{"formula": "Ir2Ti2Mg", "case": "film, in (101) orientation,, about 11 Å thick (on the ordered crystal's own axes), with Ru for the outermost Ir", "xc": "optB88-vdW", "work function [eV]": 3.87}
{"formula": "HfScP2", "sg": "R-3m", "case": "(11-20) surface, 12.9 Å film", "xc": "PBEsol", "work function [eV]": 3.99}
{"formula": "CoMn3", "sg": "P4/mmm", "case": "(110) surface, 3.9 Å film", "xc": "HSE12", "remark": "doubtful", "work function [eV]": 3.65}
{"formula": "Co2N", "sg": "Pnnm", "case": "(100) surface, 6.3 Å film", "xc": "PBEsol", "work function [eV]": 4.61}
{"formula": "NbYSi", "sg": "I4/mmm", "case": "(100) surface, 7.9 Å film", "xc": "r2SCAN", "work function [eV]": 3.52}
{"formula": "WNb3C4", "sg": "R-3m", "case": "(11-20) surface, 4.7 Å film", "xc": "HSE12", "work function [eV]": 4.11}
{"formula": "NiCo2Se4", "sg": "C2/m", "case": "(010) surface, 5.3 Å film", "xc": "r2SCAN", "work function [eV]": 5.24}
{"formula": "SrCaZn2Si2", "sg": "P-3m1", "case": "(11-20) surface, 6.3 Å film", "xc": "PBEsol", "work function [eV]": 3.94}